HSE06 on r²SCAN+rVV10 geometries gives Zr replacing Al at the 180° (10-10) DW in wurtzite-phase AlN (inversion domain boundary of zigzag IDB* type, charge state +1, wall area per defect 93 Å², wall advancing as a flat plane) (remark: not checked against measurements; uncorrected for its images' field, which can attract the wall) an Ea for the wall step through the defect, easier direction of 2.786 eV, an activation energy of the single wall step that crosses the defect, taken in the harder direction of 2.786 eV, an overall energy barrier for the domain wall to pass the defect, easier direction of 3.137 eV and an overall activation energy for the domain wall to cross the defect, harder direction of 3.155 eV.

LDA on r²SCAN+rVV10 geometries predicts that a vacancy of O at the 180° domain wall on (110) in polar orthorhombic (Pca21) HfO2 (with the tetragonal pattern reversed and the polar layers in register, charge 0, defect at (0.25, 0.75, 0.25) of the non-polar parent's cell, 3-fold O site, one defect per 73 Å² of wall, wall moving with oxygen crossing the cation plane) (remark: not checked against measurements; depends on the cell's width) has an Ea for the wall step through the defect, easier direction of 0.246 eV, an activation energy of the single wall step that crosses the defect, taken in the harder direction of 0.496 eV, an overall energy barrier for the domain wall to pass the defect, easier direction of 0.578 eV, an overall activation energy for the domain wall to cross the defect, harder direction of 0.579 eV and an Eb of the pristine domain wall (same wall area) of 0.271 eV.

LDA on r²SCAN+rVV10 geometries predicts that F substituting for O at the 180° domain wall on (010) in ferroelectric orthorhombic (Pca2_1) HfO2 (same tetragonal distortion in both domains, no polar-layer offset, q = +1, defect at nonpolar parent coordinates (0.25, 0.25, 0.25), 4-coordinate O site, 53 Å² of DW per defect, DW motion without O leaving its cation tetrahedron) (remark: not checked against measurements; uncorrected for its images' field, which can attract the wall) has an Ea for the wall step through the defect, easier direction of 0.014 eV, an activation energy of the single wall step that crosses the defect, taken in the harder direction of 0.422 eV, an overall energy barrier for the domain wall to pass the defect, easier direction of 0.695 eV and an overall activation energy for the domain wall to cross the defect, harder direction of 0.696 eV.

LDA on r²SCAN+rVV10 geometries gives Al in place of Hf paired with a vacancy of O at the 180° domain wall on (010) in polar orthorhombic (Pca21) HfO2 (with the tetragonal pattern kept and the polar layers in register, charge +1, defect at (0, 0, 0) and (0.25, -0.25, -0.25) of the non-polar parent's cell, 3-fold O site, one defect per 53 Å² of wall, wall moving with oxygen staying in its cation tetrahedron) (remark: not checked against measurements; uncorrected for its images' field, which can attract the wall) an Ea for the wall step through the defect, easier direction of 0.028 eV, an activation energy of the single wall step that crosses the defect, taken in the harder direction of 0.134 eV, an overall energy barrier for the domain wall to pass the defect, easier direction of 0.520 eV and an overall activation energy for the domain wall to cross the defect, harder direction of 0.553 eV.

r²SCAN+rVV10 gives B in place of Al at the 180° domain wall on (21-30) in wurtzite AlN (an IDB* with a kink every 2½ cells, whose step moves those kinks, at +2% biaxial strain across the polar axis, charge 0, one defect per 82 Å² of wall) (remark: not checked against measurements) an Ea for the wall step through the defect, easier direction of 0.620 eV, an activation energy of the single wall step that crosses the defect, taken in the harder direction of 0.624 eV, an overall energy barrier for the domain wall to pass the defect, easier direction of 0.980 eV, an overall activation energy for the domain wall to cross the defect, harder direction of 0.980 eV and an Eb of the pristine domain wall (same wall area) of 0.835 eV.

LDA on r²SCAN+rVV10 geometries predicts that Sc substituting for Hf at the 180° domain wall on (010) in ferroelectric orthorhombic (Pca2_1) HfO2 (defect at (0, 0, 0) of the nonpolar prototype cell, charge state -1, one per 53 Å² of a wall that preserves the tetragonal pattern and polar-layer registry and moves with each O staying in its cation tetrahedron) (remark: not checked against measurements; uncorrected for its images' field, which can attract the wall) has an Ea for the wall step through the defect, easier direction of 0.149 eV, an activation energy of the single wall step that crosses the defect, taken in the harder direction of 0.255 eV, an overall energy barrier for the domain wall to pass the defect, easier direction of 0.399 eV and an overall activation energy for the domain wall to cross the defect, harder direction of 0.401 eV.

HSE06 on r²SCAN+rVV10 geometries predicts that wurtzite AlN with a proton bonded to N at its 180° (11-20) domain wall (armchair 180° wall, charge state +1, A = 107 Å² per defect, wall moved as a whole and held flat) (remark: not checked against measurements; the defect partly reverses its neighbours; uncorrected for its images' field, which can attract the wall) has an Ea for the wall step through the defect, easier direction of 2.299 eV, an activation energy of the single wall step that crosses the defect, taken in the harder direction of 2.299 eV, an overall energy barrier for the domain wall to pass the defect, easier direction of 2.488 eV and an overall activation energy for the domain wall to cross the defect, harder direction of 2.489 eV.

HSE06 on r²SCAN+rVV10 geometries gives N in place of O at the 180° domain wall on (010) in polar orthorhombic (Pca21) Hf0.5Zr0.5O2 (with the tetragonal pattern reversed and the polar layers in register, which is locally Pbca, cations ordered in planes that alternate along c, charge -1, defect at (0.25, 0.75, 0.25) of the non-polar parent's cell, 3-fold O site, one defect per 53 Å² of wall, wall moving with oxygen crossing the cation plane) (remark: not checked against measurements; uncorrected for its images' field, which can attract the wall) an Ea for the wall step through the defect, easier direction of 0.854 eV, an activation energy of the single wall step that crosses the defect, taken in the harder direction of 0.912 eV, an overall energy barrier for the domain wall to pass the defect, easier direction of 0.903 eV and an overall activation energy for the domain wall to cross the defect, harder direction of 0.942 eV.

r²SCAN on r²SCAN+rVV10 geometries gives Ti in place of Hf at the 180° domain wall on (010) in polar orthorhombic (Pca21) Hf0.5Zr0.5O2 (with the tetragonal pattern reversed and the polar layers in register, which is locally Pbca, cations ordered in planes that alternate along c, charge 0, defect at (0, 0, 0) of the non-polar parent's cell, one defect per 53 Å² of wall, wall moving with oxygen crossing the cation plane) (remark: not checked against measurements) an Ea for the wall step through the defect, easier direction of 0.684 eV, an activation energy of the single wall step that crosses the defect, taken in the harder direction of 0.688 eV, an overall energy barrier for the domain wall to pass the defect, easier direction of 0.823 eV, an overall activation energy for the domain wall to cross the defect, harder direction of 0.824 eV and an Eb of the pristine domain wall (same wall area) of 0.774 eV.

r²SCAN on r²SCAN+rVV10 geometries gives In replacing Al at the 180° (21-30) DW in wurtzite-phase AlN (stepped IDB* (a kink each 2½ cells), propagating through movement of those kinks, net defect charge 0, one defect in each 82 Å² of wall) (remark: not checked against measurements) an Ea for the wall step through the defect, easier direction of 0.972 eV, an activation energy of the single wall step that crosses the defect, taken in the harder direction of 0.984 eV, an overall energy barrier for the domain wall to pass the defect, easier direction of 1.292 eV, an overall activation energy for the domain wall to cross the defect, harder direction of 1.302 eV and an Eb of the pristine domain wall (same wall area) of 1.027 eV.

r²SCAN on r²SCAN+rVV10 geometries gives a proton bonded to O at the 180° domain wall on (010) in polar orthorhombic (Pca2₁) Hf0.5Zr0.5O2 (Pbca-like wall with tetragonal mode reversed and polar layers in registry, layered cation order along c, q = +1, defect at (0.25, 0.75, 0.25) in the nonpolar parent cell, 3-fold coordinated O site, one defect per 53 Å² of wall, wall motion with O passing through the cation plane) (remark: not checked against measurements; uncorrected for its images' field, which can attract the wall) an Ea for the wall step through the defect, easier direction of 0.734 eV, an activation energy of the single wall step that crosses the defect, taken in the harder direction of 0.790 eV, an overall energy barrier for the domain wall to pass the defect, easier direction of 0.869 eV and an overall activation energy for the domain wall to cross the defect, harder direction of 0.889 eV.

r²SCAN on r²SCAN+rVV10 geometries predicts that substitutional Sc on the Al site with a paired N vacancy at the 180° domain boundary on the (21-30) plane in wurtzite AlN (IDB* structure, kink-kink separation 2.5 cells, kink-mediated wall motion using the existing kinks, charge q = +1, defect at (0.333, 0.667, 0) + (0.667, 0.333, 0) in nonpolar-parent fractional coordinates, areal density 1/(82 Å²) on the wall) (remark: not checked against measurements; uncorrected for its images' field, which can attract the wall) has an Ea for the wall step through the defect, easier direction of 0.216 eV, an activation energy of the single wall step that crosses the defect, taken in the harder direction of 0.219 eV, an overall energy barrier for the domain wall to pass the defect, easier direction of 1.405 eV and an overall activation energy for the domain wall to cross the defect, harder direction of 1.417 eV.

r²SCAN on r²SCAN+rVV10 geometries predicts that N substituting for O at the 180° domain wall on (010) in ferroelectric orthorhombic (Pca2_1) HfO2 (with the tetragonal pattern kept and the polar layers in register, at -1% biaxial strain across the polar axis, charge -1, defect at (0.25, 0.25, 0.25) of the non-polar parent's cell, 4-fold O site, one defect per 53 Å² of wall, wall moving with oxygen staying in its cation tetrahedron) (remark: not checked against measurements; uncorrected for its images' field, which can attract the wall) has an Ea for the wall step through the defect, easier direction of 0.217 eV, an activation energy of the single wall step that crosses the defect, taken in the harder direction of 0.438 eV, an overall energy barrier for the domain wall to pass the defect, easier direction of 0.448 eV and an overall activation energy for the domain wall to cross the defect, harder direction of 0.452 eV.

r²SCAN on r²SCAN+rVV10 geometries predicts that a vacancy on the O sublattice at the 180° ferroelectric domain wall on (010) in polar orthorhombic (Pca2₁) Hf0.5Zr0.5O2 (tetragonal mode preserved across the wall, polar layers in registry, layered cation order along c, q = 0, defect at (0.25, 0.75, 0.25) in the nonpolar parent cell, 3-fold coordinated O site, one defect per 53 Å² of wall, wall motion with O remaining in its cation tetrahedron) (remark: not checked against measurements) has an Ea for the wall step through the defect, easier direction of 0.036 eV, an activation energy of the single wall step that crosses the defect, taken in the harder direction of 0.058 eV, an overall energy barrier for the domain wall to pass the defect, easier direction of 0.230 eV, an overall activation energy for the domain wall to cross the defect, harder direction of 0.256 eV and an Eb of the pristine domain wall (same wall area) of 0.158 eV.

PBEsol on r²SCAN+rVV10 geometries gives Ta in place of Hf paired with N in place of O at the 180° domain wall on (010) in polar orthorhombic (Pca21) Hf0.5Zr0.5O2 (Pbca-type DW (tetragonal-mode reversal, no polar-layer shift), alternating (001) cation planes, charge state 0, complex at (0, 0, 0) and (0.25, -0.25, 0.25) of the nonpolar parent, 3-coordinate O site, 53 Å² of DW per complex, DW migration with O crossing the cation plane) (remark: not checked against measurements) an Ea for the wall step through the defect, easier direction of 0.753 eV, an activation energy of the single wall step that crosses the defect, taken in the harder direction of 0.854 eV, an overall energy barrier for the domain wall to pass the defect, easier direction of 0.809 eV, an overall activation energy for the domain wall to cross the defect, harder direction of 0.854 eV and an Eb of the pristine domain wall (same wall area) of 0.729 eV.

PBEsol on r²SCAN+rVV10 geometries gives Sr replacing Al at the 180° (11-20) DW in wurtzite-phase AlN (armchair 180° wall, charge state -1, A = 107 Å² per defect, wall moved as a whole and held flat) (remark: not checked against measurements; uncorrected for its images' field, which can attract the wall) an Ea for the wall step through the defect, easier direction of 1.763 eV, an activation energy of the single wall step that crosses the defect, taken in the harder direction of 1.763 eV, an overall energy barrier for the domain wall to pass the defect, easier direction of 2.143 eV and an overall activation energy for the domain wall to cross the defect, harder direction of 2.143 eV.

PBEsol on r²SCAN+rVV10 geometries gives Zr substituting for Hf at the 180° domain wall on (100) in ferroelectric orthorhombic (Pca2_1) HfO2 (defect at (0, 0, 0) of the nonpolar prototype cell, charge state 0, one per 51 Å² of a wall that preserves the tetragonal pattern and polar-layer registry and moves with each O staying in its cation tetrahedron) (remark: not checked against measurements; the fixed cell favours places midway through a step; depends on the cell's width) an Ea for the wall step through the defect, easier direction of 0.270 eV, an activation energy of the single wall step that crosses the defect, taken in the harder direction of 0.270 eV, an overall energy barrier for the domain wall to pass the defect, easier direction of 0.326 eV and an overall activation energy for the domain wall to cross the defect, harder direction of 0.327 eV.

r²SCAN on r²SCAN+rVV10 geometries predicts that H substituting for O at the 180° domain wall on (010) in ferroelectric orthorhombic (Pca2_1) HfO2 (3-coordinate O site, defect at (0.25, 0.75, 0.25) of the nonpolar prototype cell, charge state +1, one per 53 Å² of a Pbca-type wall that reverses the tetragonal pattern, keeps polar-layer registry and moves with O crossing the cation plane) (remark: not checked against measurements; uncorrected for its images' field, which can attract the wall) has an Ea for the wall step through the defect, easier direction of 0.808 eV, an activation energy of the single wall step that crosses the defect, taken in the harder direction of 0.901 eV, an overall energy barrier for the domain wall to pass the defect, easier direction of 1.014 eV and an overall activation energy for the domain wall to cross the defect, harder direction of 1.015 eV.

r²SCAN+rVV10 predicts that Y replacing Al at the 180° (10-10) DW in wurtzite-phase AlN (-2% in-plane (0001) biaxial strain, zigzag inversion domain wall IDB*, charge 0, wall coverage of one defect per 92 Å², sideways motion with the wall held flat) (remark: not checked against measurements) has an Ea for the wall step through the defect, easier direction of 4.099 eV, an activation energy of the single wall step that crosses the defect, taken in the harder direction of 4.142 eV, an overall energy barrier for the domain wall to pass the defect, easier direction of 4.226 eV, an overall activation energy for the domain wall to cross the defect, harder direction of 4.274 eV and an Eb of the pristine domain wall (same wall area) of 3.814 eV.

LDA on r²SCAN+rVV10 geometries predicts that Nb on the Ti site at the 180° ferroelectric domain wall on the (110) plane in tetragonal PbTiO3 (a and b fixed to the SrTiO3 lattice, q = +1, defect site (0.5, 0.5, 0.5) in the paraelectric reference cell, 91 Å² of wall per defect) (remark: not checked against measurements; uncorrected for its images' field, which can attract the wall; may not be converged with the cell's length) has an Ea for the wall step through the defect, easier direction of 0.321 eV, an activation energy of the single wall step that crosses the defect, taken in the harder direction of 0.321 eV, an overall energy barrier for the domain wall to pass the defect, easier direction of 0.438 eV and an overall activation energy for the domain wall to cross the defect, harder direction of 0.438 eV.

PBEsol on r²SCAN+rVV10 geometries gives Mn replacing Al at the 180° (10-10) DW in wurtzite-phase AlN (inversion domain boundary of zigzag IDB* type, charge state -1, wall area per defect 93 Å², wall advancing as a flat plane) (remark: not checked against measurements; uncorrected for its images' field, which can attract the wall) an Ea for the wall step through the defect, easier direction of 2.778 eV, an activation energy of the single wall step that crosses the defect, taken in the harder direction of 2.997 eV, an overall energy barrier for the domain wall to pass the defect, easier direction of 3.010 eV and an overall activation energy for the domain wall to cross the defect, harder direction of 3.019 eV.

LDA on r²SCAN+rVV10 geometries gives a vacancy of O at the 180° domain wall on (11-20) in R3c LiNbO3 (Y-type wall, q = +2, defect at (0.625, 0.875, 0.25) in the rhombohedral cell of the paraelectric parent, 82 Å² of wall per defect) (remark: not checked against measurements; uncorrected for its images' field, which can attract the wall) an Ea for the wall step through the defect, easier direction of 0.152 eV, an activation energy of the single wall step that crosses the defect, taken in the harder direction of 0.280 eV, an overall energy barrier for the domain wall to pass the defect, easier direction of 0.297 eV and an overall activation energy for the domain wall to cross the defect, harder direction of 0.314 eV.

HSE06 on r²SCAN+rVV10 geometries gives O replacing N at the 180° (11-20) DW in wurtzite-phase AlN (armchair 180° wall, charge state +1, A = 107 Å² per defect, wall moved as a whole and held flat) (remark: not checked against measurements; uncorrected for its images' field, which can attract the wall) an Ea for the wall step through the defect, easier direction of 1.946 eV, an activation energy of the single wall step that crosses the defect, taken in the harder direction of 1.946 eV, an overall energy barrier for the domain wall to pass the defect, easier direction of 2.131 eV and an overall activation energy for the domain wall to cross the defect, harder direction of 2.131 eV.

PBEsol on r²SCAN+rVV10 geometries predicts that Ti substituting for Hf at the 180° domain wall on (100) in ferroelectric orthorhombic (Pca2_1) HfO2 (with the tetragonal pattern reversed and the polar layers in register, charge 0, defect at (0, 0, 0) of the non-polar parent's cell, one defect per 51 Å² of wall, wall moving with oxygen crossing the cation plane) (remark: not checked against measurements) has an Ea for the wall step through the defect, easier direction of 0.039 eV, an activation energy of the single wall step that crosses the defect, taken in the harder direction of 0.143 eV, an overall energy barrier for the domain wall to pass the defect, easier direction of 0.231 eV, an overall activation energy for the domain wall to cross the defect, harder direction of 0.250 eV and an Eb of the pristine domain wall (same wall area) of 0.103 eV.